Computed values

crystal & symmetry & functional & formation energy [eV atom⁻¹] \\
\hline
Rb$_{7}$GdO$_{5}$ & P1 & DFT (r2SCAN) & -1.61 \\
MoB$_{2}$P$_{4}$ & P6$_{3}$mc & DFT (r2SCAN) & -0.48 \\
TiBH & R-3m & DFT (PBEsol) & -0.85 \\
Na9Li19Si7O28 & P1 & DFT (r2SCAN) & -2.44 \\
CaPtAl$_{4}$Si$_{2}$ & P$\bar{3}$m1 & DFT (PBEsol) & -0.52 \\
Ga$_{2}$Al$_{3}$Ge$_{3}$Te$_{4}$ & Pmn2$_{1}$ & r2SCAN+rVV10 & -0.28 \\
Sr$_{2}$OsIr$_{3}$ & R$\bar{3}$m & DFT (r2SCAN) & -0.16 \\
TaWB$_{2}$ & Amm2 & DFT (r2SCAN) & -0.64 \\